[r2SCAN+rVV10 on rescaled PBEsol geometries] cobalt (P6_3/mmc, hexagonal), triangular Co_6 adatom clusters on the (0001) surface, unreconstructed, monolayer-high, unfaulted stacking, 6×6 supercell, one with A-type edges (square microfacets) and the other with B-type edges (triangular microfacets) (remark: not checked against measurements; a single point with large forces left, so relaxing it would change the energy; includes the corners and the periodic images): excess energy of the island bounded by A steps over that bounded by B steps = 193 meV, [E(A-step island) − E(B-step island)]/(perimeter in atomic spacings) = 18.5 meV